{"compound": "MnO6TaZr", "space_group": "P42nm", "method": "r²SCAN+U", "average spin moment ms per Mn site including the moments it induces [μB]": 4}
{"compound": "B2O4V", "space_group": "C2/c", "method": "r²SCAN+U", "average spin moment ms per V site including the moments it induces [μB]": 3}
{"compound": "Ba2O6RhSc", "space_group": "Fm-3m", "method": "DFT (r2SCAN)", "average spin moment ms per Rh site including the moments it induces [μB]": 1.99}
{"compound": "HgMnS2", "space_group": "R-3m", "method": "DFT (r2SCAN)", "average spin moment ms per Mn site including the moments it induces [μB]": 3}
{"compound": "CrNdO6Te", "space_group": "P-31c", "method": "r²SCAN+U", "average spin moment ms per Cr site including the moments it induces [μB]": 3}
{"compound": "FeMg30NiO32", "space_group": "P4/mmm", "method": "DFT (r2SCAN)", "average spin moment ms per Ni site including the moments it induces [μB]": 1.93, "average spin moment ms per Fe site including the moments it induces [μB]": 3.92}
{"compound": "FFeO3Se", "space_group": "P21/c", "method": "r²SCAN+U", "average spin moment ms per Fe site including the moments it induces [μB]": 5}
{"compound": "CGd2N2O2", "space_group": "P-3m1", "method": "DFT (r2SCAN)", "average spin moment ms per Gd site including the moments it induces [μB]": 7}
{"compound": "CrF6In", "space_group": "C2/m", "method": "r²SCAN+U+rVV10", "average spin moment ms per Cr site including the moments it induces [μB]": 3}
{"compound": "CsRbCo2Cl6", "space_group": "C2/c", "method": "r²SCAN+U+rVV10", "average spin moment ms per Co site including the moments it induces [μB]": 3}
{"compound": "CoIrLa2Mg4", "space_group": "Amm2", "method": "DFT (r2SCAN)", "average spin moment ms per Co site including the moments it induces [μB]": 1.51}
{"compound": "Cr3Rh4V", "space_group": "I4/mmm", "method": "DFT (r2SCAN)", "average spin moment ms per V site including the moments it induces [μB]": 0.67}
{"compound": "IrNiPdRh", "space_group": "P4mm", "method": "DFT (r2SCAN)", "remark": "With all its spins parallel, the crystal lies 3.3 meV per spin above this order in r2SCAN, which is far less than in the model. So its spins don't follow the model, and none of these values can be relied on", "average spin moment ms per Ni site including the moments it induces [μB]": 0.97, "average spin moment ms per Rh site including the moments it induces [μB]": 0.35}
{"compound": "gillespite I (BaFeO10Si4)", "method": "r²SCAN+U", "average spin moment ms per Fe site including the moments it induces [μB]": 4}
{"compound": "Ca4CrN4", "space_group": "P-1", "method": "DFT (r2SCAN)", "average spin moment ms per Cr site including the moments it induces [μB]": 2}
{"compound": "CCo2La2Sn", "space_group": "Immm", "method": "DFT (r2SCAN)", "remark": "With all its spins parallel, the crystal lies 21 meV per spin above this order in r2SCAN, which is far less than in the model. So its spins don't follow the model, and none of these values can be relied on", "average spin moment ms per Co site including the moments it induces [μB]": 0.73}
{"compound": "type IV GdKO12P4", "method": "DFT (r2SCAN)", "average spin moment ms per Gd site including the moments it induces [μB]": 7}
{"compound": "MnScZr2", "space_group": "I4/mmm", "method": "DFT (r2SCAN)", "average spin moment ms per Mn site including the moments it induces [μB]": 3.07}
{"compound": "F7RbVZr", "space_group": "Cmcm", "method": "r²SCAN+U", "average spin moment ms per V site including the moments it induces [μB]": 3}
{"compound": "Ac3Li2O9Os", "space_group": "P-3m1", "method": "DFT (r2SCAN)", "average spin moment ms per Os site including the moments it induces [μB]": 0.99}
{"compound": "As2BaCoO8", "space_group": "R-3", "method": "r²SCAN+U", "average spin moment ms per Co site including the moments it induces [μB]": 1}
{"compound": "K2CoO2", "space_group": "P21/c", "method": "DFT (r2SCAN)", "average spin moment ms per Co site including the moments it induces [μB]": 2.87}
{"compound": "Ba3Mn2O9Ti", "space_group": "P63/mmc", "method": "r²SCAN+U", "average spin moment ms per Mn site including the moments it induces [μB]": 3}
{"compound": "CrTi4Zn3", "space_group": "P4/mmm", "method": "DFT (r2SCAN)", "remark": "With all its spins parallel, the crystal lies 38 meV per spin above this order in r2SCAN, which is far more than in the model. So its spins don't follow the model, and none of these values can be relied on", "average spin moment ms per Cr site including the moments it induces [μB]": 1.05}